DFT results

Calculations on hexagonal SrPd₃Si₂ (P6/mmm) with r2SCAN yield a resistivity–mean free path product along the worst axis of 18.5 ×10⁻¹⁶ Ω m².
Calculations on monoclinic YAu₈Al₂ (C2/m) with r2SCAN yield a resistivity–mean free path product along the worst axis of 27.0 ×10⁻¹⁶ Ω m².
With r2SCAN, we obtain for La14YMg (Amm2) a resistivity–mean free path product along the worst axis of 40.8 ×10⁻¹⁶ Ω m² and a spin polarisation of the current of 3 %.
Calculations on hexagonal PtAg (P6̄m2) with r2SCAN yield a resistivity–mean free path product along the worst axis of 13.6 ×10⁻¹⁶ Ω m².
With r2SCAN, we obtain for tetragonal ScPd₆Sn (P4/mmm) a resistivity–mean free path product along the worst axis of 21.6 ×10⁻¹⁶ Ω m².
Calculations on orthorhombic ordered V₅Ge₁.₅Si₁.₅ (Fmm2) with r2SCAN yield a resistivity–mean free path product along the worst axis of 56.1 ×10⁻¹⁶ Ω m².
With r2SCAN, we obtain for rhombohedral Fe₆NiPt₁₂ (R3̄) a resistivity–mean free path product along the worst axis of 15.7 ×10⁻¹⁶ Ω m² and a spin polarisation of the current of 76 %.
With r2SCAN, we obtain for rhombohedral Sc₄Pd₂ZnAl (R3̄m) a resistivity–mean free path product along the worst axis of 13.2 ×10⁻¹⁶ Ω m².
Calculations on Mg2Pd3Ag2 (R-3m) with r2SCAN yield a resistivity–mean free path product along the worst axis of 15.4 ×10⁻¹⁶ Ω m².
Calculations on tetragonal Pt₅AuZn₄ (P4/mmm) with r2SCAN yield a resistivity–mean free path product along the worst axis of 11.1 ×10⁻¹⁶ Ω m².
Calculations on orthorhombic Ni₂Si (Pmmn) with r2SCAN yield a resistivity–mean free path product along the worst axis of 29.6 ×10⁻¹⁶ Ω m².
Calculations on tetragonal SrTiNiP₂ (I4̄m2) with r2SCAN yield a resistivity–mean free path product along the worst axis of 570 ×10⁻¹⁶ Ω m².
With r2SCAN, we obtain for CoPd6Zn (P4/mmm) a resistivity–mean free path product along the worst axis of 10.8 ×10⁻¹⁶ Ω m² and a spin polarisation of the current of 26 %.
With r2SCAN, we obtain for tetragonal CoGa₂ (I4/mmm) a resistivity–mean free path product along the worst axis of 37.2 ×10⁻¹⁶ Ω m².
With r2SCAN, we obtain for orthorhombic Ca₅MgZn₆ (Immm) a resistivity–mean free path product along the worst axis of 16.7 ×10⁻¹⁶ Ω m².
Calculations on monoclinic Ba₂Ga₃Si₂ (C2/m) with r2SCAN yield a resistivity–mean free path product along the worst axis of 52.3 ×10⁻¹⁶ Ω m².
With r2SCAN, we obtain for tetragonal MnNi₂Cu (P4/mmm) a resistivity–mean free path product along the worst axis of 11.2 ×10⁻¹⁶ Ω m² and a spin polarisation of the current of 61 %.
With r2SCAN, we obtain for CoNi2Pt6 (P-1) a resistivity–mean free path product along the worst axis of 11.3 ×10⁻¹⁶ Ω m² and a spin polarisation of the current of 25 %.
With r2SCAN, we obtain for monoclinic Pt₆AgB₃ (Cm) a resistivity–mean free path product along the worst axis of 28.7 ×10⁻¹⁶ Ω m².
Calculations on tetragonal La₂SnAs₄ (P4̄m2) with r2SCAN+rVV10 yield a resistivity–mean free path product along the worst axis of 80.6 ×10⁻¹⁶ Ω m².
With r2SCAN, we obtain for monoclinic Sc₆PtZn₃ (P2₁/m) a resistivity–mean free path product along the worst axis of 47.3 ×10⁻¹⁶ Ω m² and a spin polarisation of the current of -17 %.
With r2SCAN, we obtain for MgHf3Co8 (P3m1) a resistivity–mean free path product along the worst axis of 15.1 ×10⁻¹⁶ Ω m² and a spin polarisation of the current of 36 %.
With r2SCAN, we obtain for tetragonal Y₂IrZnC (P4/mmm) a resistivity–mean free path product along the worst axis of 17.3 ×10⁻¹⁶ Ω m².
Calculations on Zr5Fe3 (P4/mmm) with r2SCAN yield a resistivity–mean free path product along the worst axis of 20.1 ×10⁻¹⁶ Ω m² and a spin polarisation of the current of 33 %.